Task: estimate the DFT-PBEsol result for indium gallium aluminum nitride (In2GaAl2N5) (R3m) ((0001) in-plane biaxial strain of -1.2%).
Answer: a-axis length 3.237 Å, c 40.84 Å, theoretical density 5.690 g/cc, ⟨d_NN⟩ 1.937 Å, min. Al–1NN distance 1.860 Å and maximum first-shell Al–neighbour separation r_max 1.954 Å

Q: What does DFT-r2SCAN give for Si5C3Ge2 (I-4m2)?
A: The a-axis length is 3.361 Å, the c is 24.67 Å, the theoretical density is 3.835 g/cc, the ⟨d_NN⟩ is 2.028 Å, the min. Ge–1NN distance is 2.291 Å and the maximum first-shell Ge–neighbour separation r_max is 2.295 Å.

Q: What does DFT-PBE give for RuNiGeSi (Pm)?
A: The a-axis length is 5.677 Å, the length of lattice vector b is 3.109 Å, the c is 6.196 Å, the theoretical density is 7.910 g/cc, the ⟨d_NN⟩ is 2.377 Å and the conventional unit-cell parameter β is 90.12 deg.

Q: What does DFT-PBEsol give for tin silicide (SnSi7) (Pmm2) (under 2 GPa)?
A: The a-axis length is 3.904 Å, the length of lattice vector b is 7.820 Å, the c is 5.518 Å, the theoretical density is 3.108 g/cc, the ⟨d_NN⟩ is 2.360 Å and the average distance from the Sn site to its 4 nearest neighbors is 2.532 Å.

Q: What does PBE+U give for strontium chromium manganese oxide (SrCr3Mn4O12) (Im-3)?
A: The a-axis length is 7.532 Å.

Task: estimate the DFT-PBE result for platinum nickel germanide (Pt4Ni2Ge3) (Amm2).
Answer: a-axis length 3.564 Å, length of lattice vector b 11.17 Å, c 6.609 Å, theoretical density 14.08 g/cc and ⟨d_NN⟩ 2.452 Å

Q: What does PBE+D3(BJ) give for In6Te2Se3S (Cm)?
A: The a-axis length is 17.17 Å, the length of lattice vector b is 4.109 Å, the c is 12.60 Å, the theoretical density is 5.423 g/cc, the ⟨d_NN⟩ is 2.666 Å and the conventional unit-cell parameter β is 123.3 deg.

Q: What does DFT (LDA) give for In2GaAlO6 (Cm)?
A: The a-axis length is 11.87 Å, the length of lattice vector b is 3.133 Å, the c is 5.933 Å, the theoretical density is 6.396 g/cc, the ⟨d_NN⟩ is 1.911 Å and the conventional unit-cell parameter β is 96.23 deg.

Task: estimate the DFT-PBE result for Na3CuI4 (R-3m) (at 1 GPa).
Answer: a-axis length 4.364 Å, c 43.80 Å, theoretical density 4.415 g/cc, ⟨d_NN⟩ 3.079 Å, min. I–1NN distance 2.937 Å and maximum first-shell I–neighbour separation r_max 3.192 Å

Task: estimate the DFT-PBEsol result for gallium aluminum antimonide (GaAl4Sb5) (Imm2) ((010) in-plane biaxial strain of -0.75%).
Answer: a-axis length 4.327 Å, length of lattice vector b 21.88 Å, c 6.104 Å, theoretical density 4.519 g/cc, ⟨d_NN⟩ 2.652 Å and min. Al–1NN distance 2.656 Å

Task: estimate the DFT-PBEsol result for Fe2Co3Ni3 (P4mm) (+4.5% biaxial strain in the (110) plane).
Answer: a-axis length 3.521 Å, c 7.268 Å, theoretical density 8.583 g/cc, ⟨d_NN⟩ 2.401 Å, min. Ni–1NN distance 2.401 Å and maximum first-shell Ni–neighbour separation r_max 2.575 Å

Task: estimate the DFT-PBE result for trizinc diantimonide (Pn-3m) (under 4 GPa).
Answer: a-axis length 6.197 Å, theoretical density 6.136 g/cc, ⟨d_NN⟩ 2.683 Å and average distance from the Sb site to its 6 nearest neighbors 2.683 Å
Experiment gives Zn3Sb2 (orthorhombic) at ambient pressure a density of 6.33 g/cm³.